In3Na (Pm-3m, No. 221) by MACE-MPA-0 (machine-learned potential) => compression modulus 26 GPa
beta-mercury by PET-OMat-S (machine-learned potential) (remark: doubtful: it relaxed to a cell whose proportions differ from the given one's by over 8%) => compression modulus 4 GPa [experimental value: Hg (solid, R-3m): bulk modulus 38 GPa]